With r2SCAN+rVV10, we obtain for the reaction Ge-Se + H2O → Ge-OH + H-Se of one molecule with one Ge-Se bond in non-crystalline GeSe2 (before the reactant molecule is introduced, at a 2.36 Å bond chosen as representative, target Ge bound to 4 Se, leaving-group Se shared by 2 Ge with a bridging angle of 95°) (remark: a learned potential made the glass) a Bader effective charge of the Ge being attacked of 0.97 e and an atoms-in-molecules (AIM) net charge of the leaving selenium of -0.48 e.

With r2SCAN+rVV10, we obtain for the reaction Ge-S + H2 → Ge-H + H-S of one molecule with one Ge-S bond in non-crystalline GeS2 (pre-reaction complex at a representative 2.22 Å Ge–S bond, attacked Ge coordinated by 4 S, leaving S by 2 Ge at 106° to that bond) (remark: a learned potential made the glass) a Bader effective charge of the Ge being attacked of 1.41 e, an atoms-in-molecules (AIM) net charge of the leaving sulfur of -0.70 e, a Bader charge q of the attacking H from the incoming molecule of -0.02 e and a Bader charge on the transferred H atom of 0.00 e.